First-principles data

At the DFT (PBEsol) level, Zr3O2 in R-3c, #167 shows a C33 of 291.1 GPa, a C44 of 119.1 GPa, an isotropic Poisson ratio (VRH) of 0.262, a polycrystalline longitudinal sound velocity of 6.852 km s⁻¹, an isotropic aggregate V_S of 3.891 km s⁻¹ and a Debye temperature (elastic) of 534.4 K.
According to DFT (PBEsol), Nb8Rh in I4/mmm, #139 has a C33 of 296.4 GPa, a C44 of 47.45 GPa, an isotropic Poisson ratio (VRH) of 0.361, a polycrystalline longitudinal sound velocity of 5.516 km s⁻¹, an isotropic aggregate V_S of 2.571 km s⁻¹ and a Debye temperature (elastic) of 335.1 K.
At the DFT (PBEsol) level, Ta4Nb in I4/m, #87 shows a C33 of 284.6 GPa, a C44 of 66.33 GPa, an isotropic Poisson ratio (VRH) of 0.357, a polycrystalline longitudinal sound velocity of 4.329 km s⁻¹, an isotropic aggregate V_S of 2.038 km s⁻¹ and a Debye temperature (elastic) of 262.4 K.
At the DFT (PBEsol) level, SrPt3Ga4 in P4/mmm shows a C33 of 147.3 GPa, a C44 of 29.93 GPa and an isotropic Poisson ratio (VRH) of 0.399.
According to DFT (PBEsol), MgLaNi2P2 in P-3m1, #164 has a C33 of 138.7 GPa, a C44 of 70.40 GPa, an isotropic Poisson ratio (VRH) of 0.284, a polycrystalline longitudinal sound velocity of 5.840 km s⁻¹, an isotropic aggregate V_S of 3.205 km s⁻¹ and a Debye temperature (elastic) of 425.9 K.
According to DFT (PBEsol), Sc4RhPd2Ga in R-3m has a C33 of 191.8 GPa, a C44 of 35.53 GPa, an isotropic Poisson ratio (VRH) of 0.351, a polycrystalline longitudinal sound velocity of 5.049 km s⁻¹, an isotropic aggregate V_S of 2.421 km s⁻¹ and a Debye temperature (elastic) of 312.8 K.
At the DFT (PBEsol) level, La2YSb2 in P4/mbm, #127 shows a C33 of 100.8 GPa, a C44 of 47.34 GPa, an isotropic Poisson ratio (VRH) of 0.263, a polycrystalline longitudinal sound velocity of 4.044 km s⁻¹, an isotropic aggregate V_S of 2.294 km s⁻¹ and a Debye temperature (elastic) of 243.6 K.
According to DFT (PBEsol), Mn2Fe4Ni in R-3m, #166 has a C33 of 614.7 GPa, a C44 of 137.8 GPa, an isotropic Poisson ratio (VRH) of 0.273, a polycrystalline longitudinal sound velocity of 7.480 km s⁻¹, an isotropic aggregate V_S of 4.180 km s⁻¹ and a Debye temperature (elastic) of 641.7 K.
According to DFT (PBEsol), Mg7Sn in I4/mmm has a C33 of 73.64 GPa, a C44 of 22.11 GPa, an isotropic Poisson ratio (VRH) of 0.261, a polycrystalline longitudinal sound velocity of 5.165 km s⁻¹, an isotropic aggregate V_S of 2.938 km s⁻¹ and a Debye temperature (elastic) of 344.8 K.
At the r2SCAN meta-GGA level, Mg2B in P-3m1 shows a C33 of 109.5 GPa, a C44 of 23.08 GPa, an isotropic Poisson ratio (VRH) of 0.232, a polycrystalline longitudinal sound velocity of 7.851 km s⁻¹, an isotropic aggregate V_S of 4.636 km s⁻¹ and a Debye temperature (elastic) of 609.9 K.
At the DFT (PBEsol) level, Nb4VIr5 in P4/mmm, #123 shows a C33 of 452.6 GPa, a C44 of 150.7 GPa, an isotropic Poisson ratio (VRH) of 0.315, a polycrystalline longitudinal sound velocity of 5.412 km s⁻¹, an isotropic aggregate V_S of 2.814 km s⁻¹ and a Debye temperature (elastic) of 379.1 K.
According to DFT (PBEsol), Ti5ZnGa2 in I4/mmm has a C33 of 167.7 GPa, a C44 of 92.68 GPa, an isotropic Poisson ratio (VRH) of 0.282, a polycrystalline longitudinal sound velocity of 5.884 km s⁻¹, an isotropic aggregate V_S of 3.241 km s⁻¹ and a Debye temperature (elastic) of 432.5 K.
At the DFT (PBEsol) level, RuPd2NiGe2 in P42/nmc, #137 shows a C33 of 302.5 GPa, a C44 of 32.20 GPa, an isotropic Poisson ratio (VRH) of 0.395, a polycrystalline longitudinal sound velocity of 4.886 km s⁻¹, an isotropic aggregate V_S of 2.035 km s⁻¹ and a Debye temperature (elastic) of 283.5 K.
At the r2SCAN meta-GGA level, Rb2KCu3As2 in R-3m, #166 shows a C33 of 49.14 GPa, a C44 of 10.73 GPa, an isotropic Poisson ratio (VRH) of 0.357, a polycrystalline longitudinal sound velocity of 2.857 km s⁻¹, an isotropic aggregate V_S of 1.347 km s⁻¹ and a Debye temperature (elastic) of 151.1 K.
At the GAM level, Cs2NbSeCl5 in I4mm, #107 shows a C33 of 14.73 GPa, a C44 of 4.82 GPa, an isotropic Poisson ratio (VRH) of 0.340, a polycrystalline longitudinal sound velocity of 2.257 km s⁻¹, an isotropic aggregate V_S of 1.111 km s⁻¹ and a Debye temperature (elastic) of 115.1 K.
According to r2SCAN meta-GGA, MgYAu2 in P4/mmm, #123 has a C33 of 132.1 GPa, a C44 of 36.12 GPa, an isotropic Poisson ratio (VRH) of 0.330, a polycrystalline longitudinal sound velocity of 3.563 km s⁻¹, an isotropic aggregate V_S of 1.796 km s⁻¹ and a Debye temperature (elastic) of 219.4 K.